DFT results

We ran HSE06 ΔSCF on r2SCAN geometries on a Ga atom (neighbours O at 1.82, 1.83, 1.83 and 1.89 Å; nearest metal In at 3.00 Å) in amorphous InGaZnO_x (In/Ga/Zn molar ratio 5/1/3) (quenched structure 3, no defects) (remark: not checked against measurements; a learned potential made the glass) and found that its gallium 2p core-level binding energy minus its mean value in the film without defects is -0.26 eV. When a Ga atom (with a share of the trapped electrons; neighbours O at 1.86, 1.89 and 1.92 Å; nearest metal Zn at 2.69 Å; 1.62 Å from the defect) at an O vacancy (charge 0; the missing O was bonded to 1 Ga and 3 Zn; nearest metals Ga at 1.6 Å, Zn at 1.8 Å, Zn at 1.8 Å, Zn at 3.1 Å and Ga at 3.4 Å) in amorphous InGaZnO4 quenched at 3 K/ps is calculated with LAK ΔSCF on r2SCAN geometries (remark: not checked against measurements; a learned potential made the glass), the gallium 2p core-level binding energy minus its mean value in the film without defects is -0.53 eV. We ran HSE06 ΔSCF on r2SCAN geometries on a Ga atom (neighbours O at 1.83, 1.84, 1.88 and 1.96 Å; nearest metal Zn at 2.91 Å; 2.88 Å from the defect) at interstitial H (charge +1; as a hydroxyl; nearest metals In at 2.6 Å, In at 2.7 Å, Ga at 2.9 Å, In at 3.0 Å and Ga at 3.1 Å) in amorphous InGaZnO_x (In/Ga/Zn molar ratio 3/1/2) (remark: not checked against measurements; a learned potential made the glass; without the cell's charged background, about 0.2 eV higher per unit of positive charge) and found that its gallium 2p core-level binding energy minus its mean value in the film without defects is 0.12 eV. We ran PBEsol ΔSCF on r2SCAN geometries on Zn on Ga's site in β-Ga2O3 (C2/m) (charge -1, on the Ga site with 6 O at 1.94 to 2.07 Å, atom: Ga with 6 O at 1.90 to 2.10 Å, 3.0 Å from the defect) (remark: such values missed their lab check, which had only other elements) and found that its ΔE_B(Ga 2p) relative to the same site in the perfect lattice is -0.49 eV and its Ga 2p core-level binding energy shift relative to the average over Ga sites in the perfect crystal is -0.56 eV.